Calculations on an O atom (of a hydroxyl; neighbours Ga at 1.89 Å (which has 5 O), In at 2.08 Å (5 O); H at 1.013 Å; 1.01 Å from the defect) at interstitial H (charge +1; as a hydroxyl; nearest metals Ga at 2.5 Å, In at 2.6 Å, In at 2.7 Å, In at 2.9 Å and Ga at 2.9 Å) in amorphous InGaZnO4 with r²SCAN (remark: such values missed their lab check; a learned potential made the glass; includes a lasting rearrangement of the glass; the sign means little, as η is near 1) yield a NQCC C_Q for ¹⁷O of 3.66 MHz and a quadrupolar asymmetry parameter η_Q of 0.98.